Formula & Method & Remark & Result \\
\hline
2N_S (adjacent sites, opposite S planes) in freestanding 1L 2H-MoS2 & rev-vdW-DF2 & a lower bound, as the guest's own compounds aren't counted; not checked against measurements & E_f (q = 0, Mo-rich, μ_N from N2 gas) 0.72 eV; E_f (q = 0, S-rich, μ_N from N2 gas) 3.40 eV \\
single S atom adsorbed on a free-standing 2H-WS2 monolayer at +2% biaxial strain & r2SCAN+rVV10 & not checked against measurements & E_form of the neutral defect relative to bulk α-S 1.18 eV; neutral-state formation energy at the W-rich chemical potential limit 2.43 eV; neutral-state formation energy at the S-rich chemical potential limit 1.18 eV \\
a vacancy of N beside a vacancy of N in free-standing monolayer h-BN & HSE06 & depends on the cell's size; not checked against measurements & formation energy of the neutral defect relative to gas-phase N2 12.36 eV; neutral-state formation energy at the B-rich chemical potential limit 7.02 eV; neutral-state formation energy at the N-rich chemical potential limit 12.36 eV \\
Sb on Mo's site in free-standing monolayer 2H-MoTe2 & HSE06 & not checked against measurements & formation energy when neutral (from solid Sb and bcc Mo) 3.67 eV \\
substitutional O at the Se site in a freestanding 2H-WSe2 monolayer under a compressive biaxial strain of 2% & HSE06 & a lower bound, as the guest's own compounds aren't counted; not checked against measurements & E_f (q = 0, W-rich, μ_O from O2 gas) -2.66 eV; E_f (q = 0, Se-rich, μ_O from O2 gas) -1.71 eV \\
single Sb adatom on a freestanding 1T-ZrSe2 monolayer & HSE06 & not checked against measurements & E_form of the neutral state, Sb-rich limit (μ_Sb = bulk Sb) 1.90 eV \\
Sb on Sn's site beside a vacancy of S in free-standing monolayer 1T-SnS2 & HSE06 & not checked against measurements & formation energy when neutral (from solid Sb, α-Sn and α-S) 2.38 eV \\
Si adatom on a freestanding 2H-MoSe2 monolayer & rev-vdW-DF2 & the same atoms are lower as another defect; not checked against measurements & formation energy when neutral (from diamond-structure Si) 3.28 eV \\
F-for-Se substitution in a freestanding monolayer of InSe & r2SCAN+rVV10 & not checked against measurements & neutral defect formation energy referenced to F2 gas and solid Se -1.18 eV \\
single Cl adatom on a freestanding 1T-PtSe2 monolayer & r2SCAN+rVV10 & not checked against measurements & formation energy of the neutral defect relative to gas-phase Cl2 -0.01 eV \\
potassium ad-atom on a free-standing GaS sheet one layer thick & rev-vdW-DF2 & a carrier spreads over the cell; not checked against measurements & ΔHf(q = 0) vs bcc K -0.52 eV \\